Simulation summary

At the r2SCAN+rVV10 level, Rb3DyHo2S6 [C2/m] shows a ΔHf of -2.18 eV per atom.
At the r²SCAN level, Nb₂Pd₈As [Immm, orthorhombic] shows a ΔHf of -0.34 eV per atom.
According to r2SCAN+rVV10, Tl₃Er₂TmTe₆ [C2/m, monoclinic] has a ΔHf of -1.22 eV per atom.
According to r²SCAN, GdCo₄B₄ [P4₂/nmc, tetragonal] has a ΔHf of -0.40 eV per atom.